Calculations on the gas-phase reaction ScFCl2 → ScCl2 + F with a collision-limit estimate on r²SCAN-D4//PBE0-D3(BJ) (remark: not checked against measurements) yield a log10(k∞,max/s⁻¹) at 200 °C of -55.3, a log10(k∞,max/s⁻¹) at 300 °C of -42.7 and a log10(k∞,max/s⁻¹) at 400 °C of -33.9.

With r²SCAN on HSE06 geometries, we obtain for a P–F defect pair (P_Si–F_O) in low quartz (silicon dioxide) (charge -1, spin 1/2, about C1 symmetry, nucleus: O with 1 Si at 1.60 Å and 1 P at 1.74 Å, 1.74 Å from the atom with the most spin) (remark: this charge is never the stable one) an e²qQ/h for ¹⁷O of -5.90 MHz and a Voronoi spin population of the atom of 0.122 electrons.

With harmonic transition-state theory on rev-vdW-DF2, we obtain for the surface reaction *SiO → *O + *Si on the Mo(110) surface already carrying 10.7 oxygen atoms per nm² (1.12 nm² of surface per periodic cell) (remark: this method missed its lab check on clean surfaces' barriers; the layer has a lower arrangement that the search missed; the saddle has no imaginary mode on a rigid slab; the layer rearranges into a higher form than its reference, and a lower one may exist) a lg(k_fwd/s⁻¹) at 200 °C of 5.2, a lg(k_fwd/s⁻¹) at 300 °C of 6.5, a lg(k_fwd/s⁻¹) at 400 °C of 7.5 and a log10 kb (s⁻¹ per site, unit coverages) at 300 °C of 3.9.

With r²SCAN-D4//PBE0-D3(BJ), we obtain for the gas-phase reaction [ZnHCl]2 → 2 ZnHCl (remark: not checked against measurements) a reaction enthalpy for dissociation at 298 K of 79.2 kJ/mol.

With DD-PBE0, we obtain for self-trapped holes (a peroxide at charge +2) in amorphous In-Ga-Zn oxide (In:Ga:Zn = 1:3:6) (on atoms within a few Å of an O site at the top of the valence band, originally bonded to Zn at 1.87 Å, Zn at 1.91 Å, Zn at 1.92 Å) (remark: a learned potential made the glass; not checked against measurements, and a related check on crystals missed; a single hole may be bound too weakly; one site in one model) a double donor level (+2/+1) below Ec of 2.57 eV, a donor level (+1/0) below Ec of 2.62 eV, a double donor level (+2/+1) above Ev of 0.86 eV and a donor level (+1/0) above Ev of 0.81 eV.

With rev-vdW-DF2//r²SCAN+rVV10, we obtain for the reaction Cu* + H(Me2amd)(g) → Cu(Me2amd)* + 0.5 H2(g) (Me2amd = N,N'-dimethylacetamidinate) at the added Cu atom (originally bonded to 3 Cu) on Cu(111) with a single adatom (simulation cell with a 1.37 nm² cross-section parallel to the surface) (remark: not checked against measurements) a ligand-uptake reaction energy of -0.83 eV.

With HSE06 on r²SCAN geometries, we obtain for a Ga atom (neighbours O at 1.83, 1.86 and 1.86 Å; H at 1.61 Å; nearest metal Zn at 2.85 Å; 1.61 Å from the defect) at an O vacancy holding one H (charge -1; as H on metal; the missing O was bonded to 1 Ga and 2 Zn; nearest metals Ga at 1.8 Å, Zn at 2.0 Å, Zn at 2.7 Å, Ga at 3.0 Å and Ga at 3.3 Å) in amorphous InGaZnO4 quenched at 3 K/ps (remark: such values missed their lab check; a learned potential made the glass; metals trap two of the electrons, and in HSE06 such forms are almost never as stable as charge +1; includes a lasting rearrangement of the glass) a C_Q(⁷¹Ga) of 12.5 MHz and a quadrupolar asymmetry parameter ηQ of 0.23.

Calculations on one impact of a neutral 25 eV Ar atom on Cl:Si0.5Ge0.5(100)-2×1 with one terminal Cl on each of the two atoms of every dimer (incident along the normal, on a line that passes 1.58 Å from Cl 1.9 Å above the top and 1.82 Å from Si 2.5 Å below the top, slab at 0 K, at the moment of the greatest force on the projectile) with PBEsol on r²SCAN geometries (remark: not checked against measurements; one trajectory, not a mean) yield a potential energy with respect to the substrate at rest and the projectile at infinite separation of 5.57 eV.

With scalar-relativistic r²SCAN, we obtain for an isolated pair of neutral Li and V atoms (lowest electronic state found, relative to the separate atoms) (remark: not checked against measurements; r2SCAN's free V atom has a configuration that isn't the lowest in CCSD(T)) a potential energy of interaction with the atoms 0.5 Å apart of 184.7 eV, a potential energy of interaction with the atoms 0.6 Å apart of 111.3 eV, a potential energy of interaction with the atoms 0.7 Å apart of 69.83 eV, a potential energy of interaction with the atoms 0.8 Å apart of 44.03 eV, a potential energy of interaction with the atoms 0.9 Å apart of 27.80 eV and a potential energy of interaction with the atoms 1 Å apart of 17.85 eV.

With RPBE, we obtain for oxygen vacancy near the GeO2/Ge(001) interface (0.6 Å into the amorphous GeO2 from interface 1, total charge 0, reaction: Ge-Ge + HF → Ge-F + H-Ge) (remark: one path at one site in one model; the bonds that change differ from those named; may include a change elsewhere in the stack; the products have a lower arrangement; not checked against measurements) an activation energy of the reverse reaction of 1.16 eV and an energy difference between final and initial states, E_f − Ei of -0.44 eV.

With LDA, we obtain for polar orthorhombic Hf0.5Zr0.5O2 (space group Pca2_1) with 6.25% of the cations replaced by La and 6.25% by Ta (σ = 0, Hf14Zr14La2Ta2O64 SQS (one configuration), monodomain, direction 1 = longest axis, direction 3 = +P defined from the fluorite structure) (remark: not checked against measurements) a stiffness coefficient C11 of 386 GPa, a stiffness coefficient C22 of 394 GPa, a stiffness coefficient C33 of 366 GPa, a stiffness coefficient C23 of 139 GPa, a stiffness coefficient C13 of 129 GPa and a stiffness coefficient C12 of 163 GPa.

With ωB97M-V//ωB97X-D3(BJ), we obtain for the loss of Cl⁻ from RuClBr on gas-phase electron attachment to leave neutral RuBr (remark: not checked against measurements) a thermochemical reaction threshold ΔE(0 K) of 0.14 eV.

Calculations on gaseous ZrClI⁻ (doublet, anion of: chloroiodozirconium) with ωB97X-D3(BJ) (remark: a ground state's spin is unsure) yield a R_Zr–Cl of 2.405 Å, a R_Zr–I of 2.750 Å and a Cl–Zr–I angle of 179 °.

With transition-state theory on rev-vdW-DF2//r²SCAN+rVV10, we obtain for butyltrihydroxysilane adsorbed on amorphous Al2O3 with 7.2 OH per nm² (1.11 nm² cell, gas at 10 Pa) (remark: not checked against measurements; one patch of a glass that a learned potential made; the slab has a lower form) a common logarithm of the fraction of sites occupied by the intact molecule at equilibrium at 250 °C, disregarding reactions of -0.2.

With ωB97M-V//ωB97X-D3(BJ), we obtain for the gas-phase dissociation SiH2(OiPr)⁺ → SiH2 + OiPr⁺ (rearranged) (remark: not checked against measurements) a dissociation energy (T = 0 K) of 2.53 eV.

With B2GP-PLYP-D3(BJ)//ωB97X-D3(BJ), we obtain for the gas-phase ion-pair formation e⁻ + CF2=CH → CF2⁺ + CH⁻ + e⁻ (parent molecule: 2,2-difluorovinyl radical) (remark: not checked against measurements) a thermochemical reaction threshold ΔE(0 K) of 14.99 eV.